1. gas-phase dissociation Nb(O)Me3 → NbMe3 + O: B2GP-PLYP-D3(BJ)//ωB97X-D3(BJ) (remark: not checked against measurements) bond dissociation energy at 0 K 8.29 eV
2. otherwise Cl-passivated Si(001)-2×1 surface, reaction PH2C(CH3)3(g) → PHC(CH3)3* + H* (dissociative adsorption) at the two atoms of one dimer (bare Si and bare Si), A = 2.36 nm² per surface cell: r2SCAN+rVV10 (remark: not checked against measurements) adsorption energy before reaction (negative if bound) -2.06 eV, reaction energy (from the separated reactants to the product) -2.40 eV
3. gaseous TeOF3, name: trifluorooxotellurium: ωB97M-V//ωB97X-D3(BJ) (remark: a ground state's spin is unsure) change in the cation's energy on relaxing from the neutral's geometry -1.56 eV
4. an isolated pair of neutral F atoms, lowest electronic state found, the interaction energy over the bare nuclei's repulsion: scalar-relativistic r2SCAN (remark: not checked against measurements) screening function (0.07 Å apart) 0.632, screening function (0.1 Å apart) 0.536, screening function (0.125 Å apart) 0.469, screening function (0.15 Å apart) 0.414, screening function (0.2 Å apart) 0.332, screening function (0.25 Å apart) 0.272
5. oxygen interstitial in low-density a-InGaZnO4 with a density of 5.53 g cm⁻³, site whose relaxed q = 0 state is a peroxy group, bonds in Å: first O to Ga 1.87 and Zn 1.95, second O to Zn 1.96 and 2.19: DFT (r2SCAN) (remark: a learned potential made the glass; not checked against measurements, and a related check on crystals missed; a single hole may be bound too weakly; one site in one model; includes a lasting rearrangement of the glass) effective correlation energy U 0.49 eV
6. 4H-SiC, magnesium-for-silicon substitution neighboring a carbon vacancy (MgSi–VC), C on h and Si on k, m = 1 μB at charge -1, m = 0 μB at charge -2, q = -1 in a metastable configuration: HISS (remark: such values missed their lab check) relaxation energy (charge -1, from the geometry of charge -2) 0.51 eV, Huang Rhys factor (charge -1, from the geometry of charge -2) 10, effective phonon energy (charge -1, along the -1/-2 configuration coordinate) 45 meV, relaxation energy (charge -2, from the geometry of charge -1) 0.44 eV, Huang Rhys factor (charge -2, from the geometry of charge -1) 8.6, effective phonon energy (charge -2, along the -1/-2 configuration coordinate) 45 meV
7. gaseous GaMe2(SiMe3)⁺, doublet, cation of: dimethyl(trimethylsilyl)gallium: ωB97X-D3(BJ) zero-point energy 4.994 eV
8. OH-covered monoclinic HfO2(-111) (2.3 terminal OH nm⁻², 2.3 bridging OH nm⁻²), band of the O-H stretch of OH bonded to Hf (3 modes per cell) at the reacting site before the step O-H* + HfI4 → O-HfI3* + HI, in-plane cell area of 1.3 nm²: DFT-PBEsol (remark: such values missed their lab check in r2SCAN+rVV10) harmonic wavenumber (intensity-weighted mean) 3704 cm-1